{"compound": "monoclinic Pd5V2", "space_group": "C2/c", "system": "(001) surface plane, 10.4-Å-thick slab", "method": "TASK", "remark": "doubtful", "vacuum work function [eV]": 3.92}
{"compound": "MnCu3Al6", "space_group": "P3m1", "system": "(11-20) surface, 6.1 Å film", "method": "r²SCAN", "vacuum work function [eV]": 4.56}
{"compound": "orthorhombic Pd5Pt4Zn", "space_group": "Pmmm", "system": "(110) surface plane, 9.0-Å-thick slab", "method": "PBEsol", "vacuum work function [eV]": 5.46}
{"compound": "La3PdZn", "space_group": "C2/m", "system": "(100) surface, 8.2 Å film", "method": "r²SCAN", "vacuum work function [eV]": 2.69}
{"compound": "orthorhombic AuBa3", "space_group": "Cmcm", "system": "(110) surface plane, 4.2-Å-thick slab", "method": "r²SCAN", "vacuum work function [eV]": 2.33}
{"compound": "hexagonal Rh3Ta", "space_group": "P63/mmc", "system": "(0001) surface plane, 13.3-Å-thick slab", "method": "HSE06", "vacuum work function [eV]": 4.80}
{"compound": "orthorhombic ordered Hf0.5Zr1.5N", "space_group": "Amm2", "system": "(010) surface plane, 7.6-Å-thick slab", "method": "HSEsol", "vacuum work function [eV]": 3.39}
{"compound": "tetragonal Au3BaSi", "space_group": "I4mm", "system": "(100) surface plane, 7.0-Å-thick slab", "method": "r2SCAN+SOC", "vacuum work function [eV]": 3.50}
{"compound": "monoclinic Rh3Sn4", "space_group": "C2/m", "system": "(100) surface plane, 12.5-Å-thick slab", "method": "r2SCAN+rVV10", "vacuum work function [eV]": 4.35}
{"compound": "rhombohedral AgCu", "space_group": "R-3m", "system": "(11-20) surface plane, 8.3-Å-thick slab", "method": "vdW-DF-cx", "vacuum work function [eV]": 4.16}
{"compound": "Hf2PtSe4Te2", "system": "I(Te) defect (next to 2 Hf and 1 Pt) in a sheet, site fraction 1/10", "method": "PBEsol", "remark": "doubtful", "vacuum work function [eV]": 4.99}
{"compound": "Co2NiAg", "space_group": "I4/mmm", "system": "(100) surface, 3.6 Å film", "method": "HSE06", "remark": "doubtful", "vacuum work function [eV]": 4.21}